Calculated properties

r2SCAN on r2SCAN+rVV10 geometries gives a surface N atom (bonded to H and 2 Si, and to Al of the adsorbate; 0.9 Å below the adsorbate-free surface's top heavy atom) beside intact adsorbed AlMe2Cl on a-Si₃N₄ with 4.3 NH₂ sites and 4.3 NH sites per nm² of surface (coverage 0.86 × 10¹⁴ cm⁻²) (remark: one small patch, and a learned potential made the glass; the surface is metastable, as it has a lower form) a ground-state Bader charge of N of -2.06 e and a Bader atomic charge q(N) in the core-hole final state, hole charge counted of -1.66 e.